Calculated properties

[PET-OMat-S (machine-learned potential)] RbFeMo2O8 (space group P-3m1), +3% uniaxial strain along [1-100]: average volume per atom = 18.2 Å3/atom